Calculated properties

[r2SCAN meta-GGA] wurtzite Al0.75Sc0.25N with Mg on 12.5% of the cation sites and compensating vacancies on 4.17% of the N sites, stress-free, one quasi-random Al30Sc12Mg6N46 cell, uniform polarization reversal through the layered hexagonal structure (remark: the same calculation in r2SCAN+rVV10 missed its lab check; real films switch at far lower fields): intrinsic coercive field from max. dE/dP along the path, forward switching = 13.9 MV/cm, intrinsic coercive field from max. dE/dP along the path, backward switching = 6.4 MV/cm
[r2SCAN meta-GGA] wurtzite GaN with Zn on 12.5% of the cation sites and compensating vacancies on 4.17% of the N sites, stress-free, one quasi-random Ga42Zn6N46 cell, uniform polarization reversal through the layered hexagonal structure (remark: the same calculation in r2SCAN+rVV10 missed its lab check; real films switch at far lower fields): intrinsic coercive field from max. dE/dP along the path, forward switching = 42.1 MV/cm, intrinsic coercive field from max. dE/dP along the path, backward switching = 40.1 MV/cm
[r2SCAN meta-GGA] polar orthorhombic (Pca21) HfO2 with Sc on 3.12% of the cation sites and F on 1.56% of the anion sites, stress-free, one quasi-random Hf31ScO63F cell, uniform polarization reversal through the tetragonal structure (remark: the same calculation in r2SCAN+rVV10 missed its lab check; real films switch at far lower fields): intrinsic coercive field from max. dE/dP along the path, forward switching = 22.4 MV/cm, intrinsic coercive field from max. dE/dP along the path, backward switching = 20.8 MV/cm
[DFT-LDA] polar orthorhombic Hf0.5Zr0.5O2 (space group 29) with cation-site Gd at 6.25% and compensating O vacancies on 1.56% of the O sublattice, (111) epitaxial film, biaxial strain of -1%, alloy modelled by one Hf15Zr15Gd2O63 SQS, spatially uniform switching where the spacer layers turn polar and the polar layers turn into spacers (remark: the same calculation in r2SCAN+rVV10 missed its lab check; real films switch at far lower fields): intrinsic coercive field from max. dE/dP along the path, forward switching = 9.4 MV/cm, intrinsic coercive field from max. dE/dP along the path, backward switching = 6.9 MV/cm
[r2SCAN meta-GGA] orthorhombic Pca2_1 ZrO2 with Y and Ce on 6.25% and 3.12% of the cation sites and compensating V_O on 1.56% of the O sites, zero stress, single Zr29Y2CeO63 SQS, homogeneous polarization switching via the tetragonal phase (remark: the same calculation in r2SCAN+rVV10 missed its lab check; real films switch at far lower fields): intrinsic coercive field from max. dE/dP along the path, forward switching = 7.3 MV/cm, intrinsic coercive field from max. dE/dP along the path, backward switching = 3.6 MV/cm
[r2SCAN meta-GGA] polar orthorhombic (Pca21) HfO2, (011) film at -3% biaxial strain, uniform polarization reversal with the polar and spacer layers swapping roles (remark: the same calculation in r2SCAN+rVV10 missed its lab check; real films switch at far lower fields): intrinsic coercive field from max. dE/dP along the path, forward switching = 17.3 MV/cm, intrinsic coercive field from max. dE/dP along the path, backward switching = 17.3 MV/cm
[DFT-LDA] o-Hf0.5Zr0.5O2 (Pca2₁, polar), ε = -1% (biaxial), (001) film, Hf16Zr16O64 SQS supercell, uniform P reversal along the tetragonal-mediated path (remark: the same calculation in r2SCAN+rVV10 missed its lab check; real films switch at far lower fields): intrinsic coercive field from max. dE/dP along the path, forward switching = 14.9 MV/cm, intrinsic coercive field from max. dE/dP along the path, backward switching = 14.8 MV/cm
[DFT-LDA] polar orthorhombic HfO2 (space group 29) with cation-site Mg at 3.12% and compensating O vacancies on 1.56% of the O sublattice, film orientation (001), biaxial strain -1%, one Hf31MgO63 SQS, switching path: uniform, via Pbcm, oxygen through the cation planes (remark: the same calculation in r2SCAN+rVV10 missed its lab check; real films switch at far lower fields): intrinsic coercive field from max. dE/dP along the path, forward switching = 20.3 MV/cm, intrinsic coercive field from max. dE/dP along the path, backward switching = 20.4 MV/cm
[DFT-LDA] polar orthorhombic (Pca21) ZrO2 with Al on 6.25% of the cation sites and compensating vacancies on 1.56% of the O sites, (001) film at -3% biaxial strain, one quasi-random Zr30Al2O63 cell, uniform polarization reversal through the tetragonal structure (remark: the same calculation in r2SCAN+rVV10 missed its lab check; real films switch at far lower fields): intrinsic coercive field from max. dE/dP along the path, forward switching = 12.2 MV/cm, intrinsic coercive field from max. dE/dP along the path, backward switching = 7.8 MV/cm
[DFT-LDA] wurtzite AlN with B on 16.7% of the cation sites, (0001) film at +1% biaxial strain, one quasi-random Al40B8N48 cell, uniform polarization reversal through the layered hexagonal structure (remark: the same calculation in r2SCAN+rVV10 missed its lab check; real films switch at far lower fields): intrinsic coercive field from max. dE/dP along the path, forward switching = 34.7 MV/cm, intrinsic coercive field from max. dE/dP along the path, backward switching = 34.4 MV/cm
[DFT (PBEsol)] polar orthorhombic (Pca21) ZrO2 with Gd on 3.12% of the cation sites and F on 1.56% of the anion sites, stress-free, one quasi-random Zr31GdO63F cell, uniform polarization reversal through the tetragonal structure (remark: the same calculation in r2SCAN+rVV10 missed its lab check; real films switch at far lower fields): intrinsic coercive field from max. dE/dP along the path, forward switching = 10.0 MV/cm, intrinsic coercive field from max. dE/dP along the path, backward switching = 10.0 MV/cm
[r²SCAN+rVV10] wurtzite GaN doped with 25% Y on the cation sites, stress-free, one Ga36Y12N48 SQS, homogeneous ferroelectric reversal along the path through the layered-hexagonal nonpolar reference (remark: this method missed its lab check; real films switch at far lower fields): intrinsic coercive field from max. dE/dP along the path, forward switching = 28.3 MV/cm, intrinsic coercive field from max. dE/dP along the path, backward switching = 26.4 MV/cm
[DFT (PBEsol)] polar orthorhombic HfO2 (space group 29) with cation-site Ba at 3.12% and compensating O vacancies on 1.56% of the O sublattice, (001) epitaxial film, biaxial strain of -1%, alloy modelled by one Hf31BaO63 SQS, spatially uniform switching where the spacer layers turn polar and the polar layers turn into spacers (remark: the same calculation in r2SCAN+rVV10 missed its lab check; real films switch at far lower fields): intrinsic coercive field from max. dE/dP along the path, forward switching = 15.3 MV/cm, intrinsic coercive field from max. dE/dP along the path, backward switching = 13.8 MV/cm
[DFT-LDA] polar orthorhombic Hf0.5Zr0.5O2 (space group Pca2_1) with 6.25% of the cations replaced by In and 6.25% by Ta, zero stress, single Hf14Zr14In2Ta2O64 SQS, homogeneous polarization switching via the tetragonal phase (remark: the same calculation in r2SCAN+rVV10 missed its lab check; real films switch at far lower fields): intrinsic coercive field from max. dE/dP along the path, forward switching = 14.0 MV/cm, intrinsic coercive field from max. dE/dP along the path, backward switching = 14.9 MV/cm
[r2SCAN meta-GGA] polar orthorhombic Hf0.5Zr0.5O2 (space group 29) with cation-site Sc at 6.25% and compensating O vacancies on 1.56% of the O sublattice, film orientation (001), biaxial strain +3%, one Hf15Zr15Sc2O63 SQS, switching path: uniform, via Pbcm, oxygen through the cation planes (remark: the same calculation in r2SCAN+rVV10 missed its lab check; real films switch at far lower fields): intrinsic coercive field from max. dE/dP along the path, forward switching = 17.2 MV/cm, intrinsic coercive field from max. dE/dP along the path, backward switching = 16.8 MV/cm
[r2SCAN meta-GGA] polar orthorhombic Hf0.5Zr0.5O2 (space group 29) with cation-site Ca at 3.12% and compensating O vacancies on 1.56% of the O sublattice, film orientation (001), biaxial strain -1%, one Zr16Hf15CaO63 SQS, switching path: uniform, via Pbcm, oxygen through the cation planes (remark: the same calculation in r2SCAN+rVV10 missed its lab check; real films switch at far lower fields): intrinsic coercive field from max. dE/dP along the path, forward switching = 18.3 MV/cm, intrinsic coercive field from max. dE/dP along the path, backward switching = 19.0 MV/cm
[r2SCAN meta-GGA] polar orthorhombic HfO2 (space group Pca2_1) with 6.25% of the cations replaced by La and 6.25% by Nb, mechanically free, single SQS configuration Hf28La2Nb2O64, uniform polarization flip, spacer layers turn polar and polar layers turn into spacers (remark: the same calculation in r2SCAN+rVV10 missed its lab check; another path to the same state is lower; real films switch at far lower fields): intrinsic coercive field from max. dE/dP along the path, forward switching = 12.6 MV/cm, intrinsic coercive field from max. dE/dP along the path, backward switching = 13.5 MV/cm
[r2SCAN meta-GGA] wurtzite-type AlN with magnesium substituted on 12.5% and titanium on 12.5% of the cation sites, stress-free, one Al36Mg6Ti6N48 SQS, homogeneous ferroelectric reversal along the path through the layered-hexagonal nonpolar reference (remark: the same calculation in r2SCAN+rVV10 missed its lab check; real films switch at far lower fields): intrinsic coercive field from max. dE/dP along the path, forward switching = 18.2 MV/cm, intrinsic coercive field from max. dE/dP along the path, backward switching = 18.2 MV/cm
[r²SCAN+rVV10] orthorhombic Pca2_1 Hf0.5Zr0.5O2 doped with Sn on 6.25% of the cation sites, with uncompensated vacancies on 3.12% of the O sites, fully relaxed, one Hf15Zr15Sn2O62 SQS, uniform shift-across (SA) switching path through Pbcm, O passing through the cation planes (remark: this method missed its lab check; real films switch at far lower fields): intrinsic coercive field from max. dE/dP along the path, forward switching = 13.7 MV/cm, intrinsic coercive field from max. dE/dP along the path, backward switching = 13.6 MV/cm
[DFT (PBEsol)] orthorhombic Pca2_1 Hf0.5Zr0.5O2 with Gd and Ce on 6.25% and 3.12% of the cation sites and compensating V_O on 1.56% of the O sites, zero stress, single Zr15Hf14Gd2CeO63 SQS, homogeneous polarization switching via the tetragonal phase (remark: the same calculation in r2SCAN+rVV10 missed its lab check; real films switch at far lower fields): intrinsic coercive field from max. dE/dP along the path, forward switching = 9.5 MV/cm, intrinsic coercive field from max. dE/dP along the path, backward switching = 5.9 MV/cm
[r2SCAN meta-GGA] scandium-doped wurtzite GaN (50% of cation sites) with dopants only in alternate basal planes, unstressed, Ga24Sc24N48 simulation cell, collective (uniform) polarization switching through a layered hexagonal intermediate structure (remark: the same calculation in r2SCAN+rVV10 missed its lab check; real films switch at far lower fields): intrinsic coercive field from max. dE/dP along the path, forward switching = 15.9 MV/cm, intrinsic coercive field from max. dE/dP along the path, backward switching = 16.2 MV/cm
[DFT-LDA] polar orthorhombic (Pca21) ZrO2 with Sc on 6.25% of the cation sites and compensating vacancies on 1.56% of the O sites, (111) film at -1% biaxial strain, one quasi-random Zr30Sc2O63 cell, uniform polarization reversal with oxygen crossing the cation planes, through Pbcm (remark: the same calculation in r2SCAN+rVV10 missed its lab check; real films switch at far lower fields): intrinsic coercive field from max. dE/dP along the path, forward switching = 15.6 MV/cm, intrinsic coercive field from max. dE/dP along the path, backward switching = 14.8 MV/cm
[DFT-LDA] polar orthorhombic (Pca21) ZrO2 with Ti on 6.25% of the cation sites, (001) film at 0% biaxial strain, one quasi-random Zr30Ti2O64 cell, uniform polarization reversal with oxygen crossing the cation planes, through Pbcm (remark: the same calculation in r2SCAN+rVV10 missed its lab check; real films switch at far lower fields): intrinsic coercive field from max. dE/dP along the path, forward switching = 14.2 MV/cm, intrinsic coercive field from max. dE/dP along the path, backward switching = 13.8 MV/cm
[DFT (PBEsol)] polar orthorhombic HfO2 (space group 29) with cation-site Cd at 3.12% and compensating O vacancies on 1.56% of the O sublattice, zero stress, single Hf31CdO63 SQS, homogeneous polarization switching via the tetragonal phase (remark: the same calculation in r2SCAN+rVV10 missed its lab check; real films switch at far lower fields): intrinsic coercive field from max. dE/dP along the path, forward switching = 15.7 MV/cm, intrinsic coercive field from max. dE/dP along the path, backward switching = 14.1 MV/cm
[r²SCAN+rVV10] polar orthorhombic (Pca21) Hf0.5Zr0.5O2 with Y on 6.25% of the cation sites and compensating vacancies on 1.56% of the O sites, stress-free, one quasi-random Hf15Zr15Y2O63 cell, uniform polarization reversal with the polar and spacer layers swapping roles (remark: this method missed its lab check; real films switch at far lower fields): intrinsic coercive field from max. dE/dP along the path, forward switching = 10.5 MV/cm, intrinsic coercive field from max. dE/dP along the path, backward switching = 8.9 MV/cm
[DFT (PBEsol)] polar orthorhombic HfO2 (space group Pca2_1) with 6.25% of the cations replaced by V and 3.12% of the anions replaced by N, zero stress, single Hf30V2O62N2 SQS, homogeneous polarization switching via the tetragonal phase (remark: the same calculation in r2SCAN+rVV10 missed its lab check; real films switch at far lower fields): intrinsic coercive field from max. dE/dP along the path, forward switching = 13.3 MV/cm, intrinsic coercive field from max. dE/dP along the path, backward switching = 20.2 MV/cm
[DFT (PBEsol)] wurtzite Al0.67Sc0.33N with substitutional Ca (8.33% of cations) and substitutional O (8.33% of anions), stress-free, one Al28Sc16Ca4N44O4 SQS, homogeneous ferroelectric reversal along the path through the layered-hexagonal nonpolar reference (remark: the same calculation in r2SCAN+rVV10 missed its lab check; real films switch at far lower fields): intrinsic coercive field from max. dE/dP along the path, forward switching = 10.0 MV/cm, intrinsic coercive field from max. dE/dP along the path, backward switching = 9.2 MV/cm
[r²SCAN+rVV10] polar orthorhombic HfO2 (space group Pca2_1) with 6.25% of the cations replaced by Al and 6.25% by Ta, mechanically free, single SQS configuration Hf28Al2Ta2O64, uniform polarization flip, spacer layers turn polar and polar layers turn into spacers (remark: this method missed its lab check; real films switch at far lower fields): intrinsic coercive field from max. dE/dP along the path, forward switching = 11.7 MV/cm, intrinsic coercive field from max. dE/dP along the path, backward switching = 11.4 MV/cm
[r2SCAN meta-GGA] wurtzite GaN doped with 8.33% B on the cation sites, ε = +1% (biaxial), (0001) film, Ga44B4N48 SQS supercell, collective wurtzite-to-wurtzite inversion via the layered-hexagonal geometry (remark: the same calculation in r2SCAN+rVV10 missed its lab check; real films switch at far lower fields): intrinsic coercive field from max. dE/dP along the path, forward switching = 36.6 MV/cm, intrinsic coercive field from max. dE/dP along the path, backward switching = 37.0 MV/cm
[r2SCAN meta-GGA] wurtzite AlN doped with 27.1% Sc on the cation sites, ε = -1% (biaxial), (0001) film, Al35Sc13N48 SQS supercell, collective wurtzite-to-wurtzite inversion via the layered-hexagonal geometry (remark: the same calculation in r2SCAN+rVV10 missed its lab check; real films switch at far lower fields): intrinsic coercive field from max. dE/dP along the path, forward switching = 31.0 MV/cm, intrinsic coercive field from max. dE/dP along the path, backward switching = 30.6 MV/cm
[DFT-LDA] polar orthorhombic (Pca21) HfO2 with Ce on 6.25% of the cation sites, (111) film at -1% biaxial strain, one quasi-random Hf30Ce2O64 cell, uniform polarization reversal through the tetragonal structure (remark: the same calculation in r2SCAN+rVV10 missed its lab check; real films switch at far lower fields): intrinsic coercive field from max. dE/dP along the path, forward switching = 15.0 MV/cm, intrinsic coercive field from max. dE/dP along the path, backward switching = 15.1 MV/cm
[r2SCAN meta-GGA] polar orthorhombic ZrO2 (space group Pca2_1) with 3.12% of the cations replaced by La and 3.12% by Ta, mechanically free, single SQS configuration Zr30LaTaO64, uniform polarization flip, spacer layers turn polar and polar layers turn into spacers (remark: the same calculation in r2SCAN+rVV10 missed its lab check; the saddle didn't fully converge; another path to the same state is lower; real films switch at far lower fields): intrinsic coercive field from max. dE/dP along the path, forward switching = 10.8 MV/cm, intrinsic coercive field from max. dE/dP along the path, backward switching = 11.1 MV/cm